Computed values

Calculations on the (10-11) surface of Ba3Sr2In4 (space group P-3m1) (18.4 Å film) with optPBE-vdW yield a density of states within about 0.2 eV of the Fermi level of 0.794 states/eV per atom.